First-principles data

crystal	case	theory	remark	result
a-SiO2 surface at a coverage of 4.1 OH/nm²	band of the O-H stretch of OH bonded to Si (one mode per cell) at the reacting site before the step O-H* + O-Hf(OH)3* → (O)2Hf(OH)2* + H2O (earlier: HfCl4 binds at O-H and loses Cl as HCl, then H2O replaces the grafted group's Cl with OH, releasing HCl (three times)), simulation cell of 1.5 nm²	rev-vdW-DF2	one small patch, and a learned potential made the glass	mean length of the stretching bonds 0.971 Å
NH2/NH-terminated β-Si3N4(0001) (6.0 NH2 nm⁻², 6.0 NH nm⁻²)	band of the symmetric Si-Cl stretch of Cl bonded to Si (mixed with the skeletal bend at SiH bonded to two Cl and N; one mode per cell) at the reacting site after the step N-H* + SiHCl3 → N-SiHCl2* + HCl, simulation cell of 1.5 nm²	r2SCAN+rVV10	the product may have lower forms	mean length of the stretching bonds 2.065 Å; Cartesian force constant between the bond's two atoms (along the bond) 13.0 eV/Å²
amorphous InGaZnO4 with 6.9 OH per nm²	band of the Mo-O stretch of OH bonded to Mo (mixed with the bend of OH bonded to Ga; Mo-O stretch of O bonded to Ga and Mo; one mode per cell) at the reacting site after the step O-MoO2Cl* + H2O → O-MoO2(OH)* + HCl (earlier: MoO2Cl2 binds at O-H and loses Cl as HCl), 1.2 nm² cell	PBEsol	one small patch, and a learned potential made the glass; the product may have lower forms	mean length of the stretching bonds 1.814 Å
pristine Si(001)(2×1)	band of the symmetric Si-C stretch of CH bonded to three Si (mixed with the Si-P stretch of PH2 bonded to Si; one mode per cell) at the reacting site after the step PH3(g) → PH2* + H* (at the two atoms of one dimer (bare Si and bare C)), simulation cell of 2.4 nm²	r2SCAN+rVV10	the product may have lower forms	mean length of the stretching bonds 1.960 Å; Cartesian force constant between the bond's two atoms (along the bond) 7.7 eV/Å²